First-principles data

Compound; Space group; System; Theory; Remark; Result
Ge3Si; P3m1; (0001) biaxial strain, ε = -1%; GW (G0W0@HSE06); -; calculated smallest direct gap 1.147 eV
BaO4; P2/m; -; HSE06+D3(BJ); doubtful; calculated band gap 1.5 eV